According to r2SCAN, La3Ge4Si2N11 [P4bm] has an E_f of -0.99 eV/atom.
According to r²SCANh, GaCdSb3 [#33] has an E_f of -0.14 eV/atom.
According to HSE06+D3, chalcopyrite MgSnAs2 [I-42d] has an E_f of -0.35 eV/atom.
According to r²SCAN+rVV10, Ta2Ca2O6F [#227] has an E_f of -3.35 eV/atom.
According to PBEsol, Sn3As4 [#166] has an E_f of -0.04 eV/atom.
At the r²SCAN+rVV10 level, In2AgNaSe4 [#166] shows an E_f of -0.74 eV/atom.
According to r²SCAN+rVV10, Sn4O3S [#146] has an E_f of -1.06 eV/atom.
At the HSE06+D3 level, W4Sn3S14 [#149] (without spin polarization) shows an E_f of -0.71 eV/atom.
According to r²SCAN+U, Pb2CrVO7F [P21] has an E_f of -1.98 eV/atom.
At the r2SCAN level, AuYS2 [#166] shows an E_f of -1.51 eV/atom.
At the r2SCAN level, CuB3SeS3 [#71] shows an E_f of -0.33 eV/atom.
At the r²SCAN+U level, VAl2BaO6 [#36] shows an E_f of -3.07 eV/atom.
According to r²SCAN0, Ba2SiO4 [#220] has an E_f of -2.89 eV/atom. Experimentally, Ba2SiO4 (Pnma) has a formation enthalpy of -2287.8 kJ/mol (298 K).
At the r2SCAN level, Sc3Cu2AgSe6 [#10] shows an E_f of -1.27 eV/atom.
At the r2SCAN level, Sn3Ir4YSb9 [#1] shows an E_f of -0.43 eV/atom.
At the r2SCAN level, NaB3Se5 [#33] shows an E_f of -0.38 eV/atom.